Simulation summary

Compound; System; Method; Remark; Result
monoclinic HfO2(001) (aminated, bridging NH2: 3.8 nm⁻², bridging OH: 3.8 nm⁻²); reaction O-H* + SiMe3(NMe2) → O-SiMe3* + HNMe2 (SiMe3(NMe2) = (dimethylamino)trimethylsilane), slab cell with a surface area of 1.06 nm²; rev-vdW-DF2//r2SCAN+rVV10; "r2SCAN+rVV10 missed its lab check on barriers; a lower path may exist; the slab has a lower form"; "activation barrier (from the adsorbed state) 2.04 eV; transition-state energy (relative to the separated reactants) 1.44 eV"
Si(111) covered by 1 ML H (one per top Si atom); etch step (*Si)3SiH + HF(g) → (*Si)2SiHF + *SiH (HF breaking the Si-Si back bond), A = 1.15 nm² per surface cell; r2SCAN+rVV10; this method missed its lab check on barriers; "activation barrier (from the adsorbed state) 1.81 eV; transition-state energy (relative to the separated reactants) 1.67 eV; reverse barrier 1.99 eV"
α-cristobalite SiO2(101) with 4.9 single silanols per nm²; "reaction O-Mo(NMe2)3* → O-MoH(NMe2)2* + MeN=CH2 (β-hydride elimination; following O-H* + Mo(NMe2)4 → O-Mo(NMe2)3* + HNMe2; the grafted Mo is bonded to one O of the surface), 1.63 nm² cell"; r2SCAN+rVV10; not checked against measurements; "activation barrier 0.81 eV; reverse barrier (from the adsorbed products) 0.31 eV"
β-Si3N4(0001) with 6.0 surface NH2 and 6.0 surface NH species per square nanometre; "reaction N-AlMe(OiPr)* + NH3 → N-Al(NH2)(OiPr)* + CH4 (co-reactant's ligand exchange; following N-H* + AlMe2(OiPr) → N-AlMe(OiPr)* + CH4; the grafted Al is bonded to one N and two NH2 of the surface), lateral cell area of 1.50 nm²"; ωB97M-V//r2SCAN+rVV10 with a CCSD(T) cluster correction; "r2SCAN+rVV10 missed its lab check on barriers; a lower path may exist"; "activation barrier (from the adsorbed state) 1.39 eV; transition-state energy (relative to the separated reactants) 1.04 eV; reverse barrier (from an intermediate) 2.15 eV; overall barrier (largest rise from any state to a later one, desorption included) 1.39 eV"